| compound | space group | functional | D_calc [g cm⁻³] | formation energy with respect to competing phases [meV per atom] | E_coh per atom [eV/atom] |
|---|---|---|---|---|---|
| magnesium tungsten nitride (Mg3W2N6) | C2/m | r2SCAN | 7.36 | 224 | 5.28 |